First-principles data

## CrAsS<sub>4</sub> in #12, initial structure: C2
r²SCAN results
remark: doubtful: it includes the strain energy of another functional's geometry
energy relative to the C2/m (form 1) structure: -0.070 meV/atom